Calculated properties

compound, space group, system, theory, true stress at 1% tensile strain [GPa], true stress at 2.5% tensile strain [GPa], true stress at 5% tensile strain [GPa], true stress at 7.5% tensile strain [GPa], true stress at 10% tensile strain [GPa], true stress at 12.5% tensile strain [GPa]
Si (silicon), #227, "ordered alloy with As on 1 of 32 Si sites, Si31As (I-43m), uncharged cell, stretched in the [111] direction with all other strains free to relax", PBEsol, 1.40, 3.62, 7.47, 11.2, 14.4, 16.8